At the r²SCAN level, a Ga atom (bonded to 4 O; 2.76 Å from the defect) at an O vacancy (charge 0; the missing O was bonded to 4 Ga; nearest metals Ga at 1.9 Å, Ga at 1.9 Å, Ga at 2.4 Å, Ga at 2.8 Å and Ga at 3.1 Å) in amorphous In-Ga oxide (In:Ga = 1:5) (remark: not checked against measurements; a learned potential made the glass; includes a lasting rearrangement of the glass; with the core hole its sign may differ) shows a Ga 1s BE shift (initial state only) vs. mean Ga BE of the defect-free film of -0.15 eV and a Ga 1s binding energy shift without final-state effects, relative to the same atom in the absence of the defect of -0.10 eV.